According to RPBE//rev-vdW-DF2, the dissociation of adsorbed NHNH into adsorbed NHN and H on Mo(110) (remark: not checked against measurements) has a ΔrE for separately adsorbed species of -0.47 eV. At the r²SCAN on HSE06 geometries level, N substituting for O adjacent to a vacant Zn site (N_{O}–Va_{Zn}) in IGZO (space group P2/m) (Ga and Zn ordered in rows, charge -2, spin 1/2, on the O site with 2 Ga and 2 Zn at a mean 2.03 Å, about Cs symmetry, nucleus: O with 2 Ga at 1.81 to 1.97 Å and 1 Zn at 1.91 Å, 2.84 Å from the atom with the most spin, mean of 2 alike) (remark: in a test radical the isotropic part was over 25% off the all-electron value) shows a ¹⁷O isotropic hyperfine coupling constant of -11.3 MHz and a uniaxial hyperfine constant b of the oxygen-17 nucleus (A∥ = a + 2b) of -4.05 MHz.